DFT results

| compound | symmetry | system | method | result |
|---|---|---|---|---|
| ordered CdS0.125Se0.875 | Pm, #6 | applied [100]–[001] shear of +2.25% | GGA-PBE | conduction-band effective mass 0.08 m_e |
| ordered W0.25Mo0.75Te2 | Pm, #6 | - | PBE+D3(BJ) | electronic density of states near the Fermi level (within about 0.4 eV) 0.356 states/eV per atom |